Computed values

GAM gives AgNa2Cl [Cmcm, No. 63] a ΔE_f of -0.78 eV/atom. HSE06 hybrid DFT gives PbPd5Ge [P4/mmm, No. 123] a ΔE_f of -0.60 eV/atom.